DFT results

Task: estimate the LAK on r²SCAN geometries result for an O atom (bonded to 2 In, 1 Ga and 1 Zn; 2.84 Å from the defect) at an O vacancy holding two H (charge +2; as one H on metal and a hydroxyl; the missing O was bonded to 1 In, 1 Ga and 1 Zn; nearest metals Zn at 1.9 Å, In at 2.1 Å, Ga at 2.7 Å, Zn at 3.4 Å and Zn at 3.4 Å) in low-density a-InGaZnO<sub>4</sub> (ρ = 5.53 g/cm³) (remark: such values missed their lab check; a learned potential made the glass; the sign means little, as η is near 1).
Answer: oxygen-17 quadrupolar coupling C_Q 2.56 MHz

Task: estimate the ωB97M-V//r²SCAN+rVV10 result for SiH4 adsorbed on methylated amorphous SiO<sub>2</sub> with 2.8 × 10¹⁴ Si-CH<sub>3</sub>/cm² and 1.4 × 10¹⁴ OH/cm² (SiOCH model) (1.45 nm² of surface per supercell) (remark: not checked against measurements; one patch of a glass that a learned potential made; the slab may have a lower form).
Answer: molecular adsorption energy (negative if bound) -0.33 eV

Q: What does LDA give for antipolar orthorhombic Pbca Hf<sub>0.5</sub>Zr<sub>0.5</sub>O<sub>2</sub> with a calcium cation fraction of 3.12% and a compensating oxygen-vacancy concentration of 1.56% of O sites (epitaxially strained to the (111) plane of the polar phase at -2% biaxial strain, in its own lowest-energy orientation, single Zr<sub>16</sub>Hf<sub>15</sub>CaO<sub>63</sub> SQS) (remark: not checked against measurements)?
A: The calculated energy band gap (counting any defect levels) is 3.80 eV.

Q: What does r²SCAN+rVV10 give for polar orthorhombic (Pca21) HfO2 with Sc on 6.25% of the cation sites and compensating vacancies on 1.56% of the O sites ((001) film at +1% biaxial strain, one quasi-random Hf30Sc2O63 cell)?
A: The average QTAIM atomic charge of Sc is 2.12 e, the average QTAIM atomic charge of Hf is 2.73 e and the average QTAIM atomic charge of O is -1.37 e.

Q: What does HSE06 ΔSCF on r²SCAN geometries give for a Zn atom (neighbours O at 1.86, 1.92 and 1.95 Å; nearest metal Zn at 2.73 Å; 2.51 Å from the defect) at an O vacancy (charge +2; the missing O was bonded to 4 Zn; nearest metals Zn at 2.1 Å, Zn at 2.4 Å, Zn at 2.5 Å, Zn at 2.9 Å and Ga at 3.0 Å) in Ga-Zn-O in the amorphous phase (Ga:Zn at. ratio 1:2) (remark: not checked against measurements; a learned potential made the glass; includes a lasting rearrangement of the glass; without the cell's charged background, about 0.2 eV higher per unit of positive charge)?
A: The Zn 2p core-level shift (CLS) from the mean Zn binding energy in the pristine film is 0.70 eV.

Q: What does LAK on r²SCAN geometries give for an O atom (bonded to 3 In and 1 Zn at 2.00 to 2.22 Å) in a-In–Ga–Zn–O with cation ratio In:Ga:Zn = 4:1:1 (defect-free, melt-quenched sample 3) (remark: such values missed their lab check; a learned potential made the glass)?
A: The oxygen-17 quadrupolar coupling C_Q is -1.59 MHz.

Task: estimate the HSE result for a C dangling bond on a top-layer C_Si antisite back-bonded to three C atoms near the polar-face SiO<sub>2</sub>/4H-SiC interface (model 4) (0.9 Å into the 4H-SiC from interface 1, the Si face, (0001), of 4H-SiC against SiO2, total charge +1, reaction: C-H + H in a bond of the channel → bare C + H2) (remark: one path at one site in one model; the bonds that change differ from those named; this method missed its lab check).
Answer: energy of the transition state relative to the neutral dangling bond alone, H2 in the gas and a hole at the valence edge of 4H-SiC -0.46 eV and energy of the final state relative to the neutral dangling bond alone, H2 in the gas and a hole at the valence edge of 4H-SiC -1.31 eV

Task: estimate the r²SCAN+rVV10 result for a 3-layer stack of MoSe2 in AbA BaB AbA stacking (sites lettered from the bottom, anions in capitals).
Answer: van der Waals gap between the facing atomic planes of layers 1 and 2 from the bottom 3.250 Å and van der Waals gap between the facing atomic planes of layers 2 and 3 from the bottom 3.250 Å

Q: What does r²SCAN give for an isolated 0.22 nm thick (0001) slab of hexagonal Os (P6<sub>3</sub>/mmc, #194) (1 ML thick) (remark: the relaxation wasn't fully converged; magnetic here, unlike the bulk, perhaps spuriously; functionals differ widely on its moments; a lower magnetic state may have been missed)?
A: The g(E<sub>F</sub>), electronic density of states per atom at the Fermi level is 1.51 states/(eV atom).

Task: estimate the B2GP-PLYP-D3(BJ)//ωB97X-D3(BJ) result for the gas-phase dissociative ionization e⁻ + tBuSH → StBu⁺ (rearranged) + H + 2 e⁻ (parent molecule: tert-butanethiol) (remark: not checked against measurements).
Answer: thermochemical threshold E<sub>th</sub>(0 K) 9.97 eV

Q: What does optB88-vdW//rev-vdW-DF2 give for the reaction Rh(EtCp)(CO)2* + O* → Rh(EtCp)(CO)* + CO2* on Rh(111) (remark: the same calculation in rev-vdW-DF2 missed its lab check)?
A: The activation energy E<sub>a</sub> (reference: reactants adsorbed separately) is 1.30 eV.

Q: What does r²SCAN with half a core hole give for an O atom (neighbours Ga at 1.79 Å (which has 4 O), Ga at 1.82 Å (4 O), Zn at 2.34 Å (5 O)) in a-In–Ga–Zn–O with cation ratio In:Ga:Zn = 1:3:6 (quenched sample no. 2, free of defects, convolved with a 1 eV broadening function, energies calibrated on the observed peak of ZnO) (remark: not checked against measurements; a learned potential made the glass)?
A: The O K-edge XANES peak height (absolute cross section, peak 1 of 3) is 1.02 Mb, the σ<sub>abs</sub> at O K-edge peak 2 of 3 is 0.80 Mb and the oxygen K-edge X-ray absorption cross section at peak 3 of 3 is 0.53 Mb.

Task: estimate the PBE0-D3(BJ)/SMD//B3LYP-D4 result for the aqueous cleavage of the Si-Si bond of SiH(SiH3)(OH)-SiH3 (a cluster model of silicon) by HF2⁻ (3 further explicit waters, etchant at 1 mol/L, associative path) (remark: this method missed its lab check; the change with temperature is unreliable).
Answer: log10 of the Eyring rate constant per bond (s⁻¹) at 80 °C and 1 M etchant 1.6

Task: estimate the GGA-PBEsol result for w-Zn<sub>0.67</sub>Mg<sub>0.33</sub>O with 8.33% Se on the anion sublattice (zero external stress, random alloy modelled by one Zn<sub>32</sub>Mg<sub>16</sub>O<sub>44</sub>Se<sub>4</sub> SQS) (remark: not checked against measurements).
Answer: open-circuit longitudinal sound velocity along the c axis 6.43 km/s

Q: What does r²SCAN with HSE06 band edges give for a substitutional sodium impurity at the aluminum site (NaAl) in cubic AlP?
A: The highest stable defect charge state is 1 e and the lower end of the stable charge-state range is -2 e.

Task: estimate the r²SCAN result for C-for-O substitution in a monoclinic HfO<sub>2</sub>(010) stack with TiN(001) electrodes on both sides (interface #1, 9.3 Å from the electrode's outermost atomic layer, in the monoclinic phase of HfO<sub>2</sub>, CN = 3 (Hf), 9.4×10¹³/cm²) (remark: one site in one model; includes a wider rearrangement of the stack; a lone defect's would differ; not checked against measurements).
Answer: defect formation energy at the Fermi energy of the electrode relative to graphite and O<sub>2</sub> molecules 7.16 eV

Q: What does r²SCAN+rVV10 give for an N atom (bonded to H, N and C; donating an H bond to O) of intact adsorbed benzotriazole on (111) surface of iridium with 25% of its fcc hollows occupied by oxygen in a 2×2 superstructure (surface coverage 0.98 nm⁻²)?
A: The d_N-H is 1.03 Å, the d_N-N is 1.35 Å, the d_N-C is 1.35 Å, the H···O hydrogen-bond length (as donor) is 1.73 Å and the perpendicular height above the outermost heavy atom of the adsorbate-free substrate is 1.7 Å.

Task: estimate the transition-state theory on r²SCAN-D4//ωB97M-V result for the gas-phase reaction SiH2Br2 → SiHBr + HBr (remark: not checked against measurements; the saddle lies below the separated products).
Answer: base-10 logarithm of the high-pressure limiting rate constant (in s⁻¹) at 200 °C -13.7, base-10 logarithm of the high-pressure limiting rate constant (in s⁻¹) at 300 °C -8.8 and base-10 logarithm of the high-pressure limiting rate constant (in s⁻¹) at 400 °C -5.3

Task: estimate the rev-vdW-DF2 on r²SCAN+rVV10 geometries result for the reaction Si-C + NH3 → Si-NH2 + H-C of one molecule with one Si-C bond in amorphous SiBCN with 8% H (modelled as Si28B24N54C8H10) (lowest found in a search over such bonds) (remark: barely checked against measurements; the glass is a bond-switching model; this glass's gap and easiest reactions may be those of defects; probably about 0.2 eV too low, to judge by coupled cluster on molecules; the attacked bond doesn't fully break).
Answer: transition-state energy relative to the gas-phase molecule and pristine glass -0.31 eV

Task: estimate the r²SCAN+rVV10 result for the band of the antisymmetric C-H stretch of CH3 bonded to Ge (2 modes per cell) at the reacting site after the step SiH3CH3(g) → SiH3* + CH3* (at neighbouring atoms of two dimers in one row (bare Ge and bare Ge)) on Si(001)-(2×1) slab with the remaining surface sites passivated by hydrogen (computational cell 2.4 nm² in area) (remark: the product may have lower forms).
Answer: average length of the stretching bonds 1.091 Å and interatomic force constant along the bond axis, from the Cartesian Hessian 31.0 eV/Å²

Q: What does scalar-relativistic r²SCAN give for a free pair of neutral sulfur and ruthenium atoms (screened-to-unscreened ratio of the internuclear potential, for the lowest state found) (remark: not checked against measurements)?
A: The interatomic screening function at 0.6 Å separation is 0.0438, the interatomic screening function at 0.7 Å separation is 0.0310, the interatomic screening function at 0.8 Å separation is 0.0219, the interatomic screening function at 0.9 Å separation is 0.0149, the interatomic screening function at 1 Å separation is 0.00996 and the interatomic screening function at 1.1 Å separation is 0.00663.

Q: What does transition-state theory on r²SCAN+rVV10 give for the reaction O-H* + HfCp2Me2 → O-Hf(C5H5)2Me* + CH4 (HfCp2Me2 = bis(cyclopentadienyl)dimethylhafnium) on OH-terminated amorphous TiO<sub>2</sub> (4.1 OH nm⁻²) (1.46 nm² supercell, gas pressure 10 Pa) (remark: this method missed its lab check on sticking probabilities; one patch of a glass that a learned potential made)?
A: The Arrhenius activation energy E<sub>a</sub> with the adsorbed state as initial state, T = 250 °C is 0.25 eV, the log10 of the first-order pre-exponential factor for reaction of the adsorbed species in s⁻¹ at 250 °C is 11.8, the log10 of the rate constant from the adsorbed state in s⁻¹ at 250 °C is 9.4, the log10(k<sub>rev</sub>/s⁻¹) at 250 °C is -11.5 and the log10 of the reaction probability per surface collision at 250 °C is -0.1.

Task: estimate the r²SCAN+rVV10//rev-vdW-DF2 result for the reaction Pt(MeCp)(CH3)3* → Pt(cyclo[C(CH2)CHCHCHCH])(CH3)3* + H* on Si-terminated PtSi(011) (axes b < a < c) (remark: this method puts whole depositions too far uphill; a pose with a barely broken bond is lower).
Answer: energy of reaction with all species adsorbed separately -1.14 eV

Task: estimate the r²SCAN+rVV10 result for Os on W's site in free-standing monolayer 2H-WSe2 (remark: such values missed their lab check).
Answer: acceptor ionization energy (0/1-) 1.75 eV, (0/1-) level's depth below the conduction band minimum -0.05 eV and (0/-1) charge transition level relative to the vacuum level -3.60 eV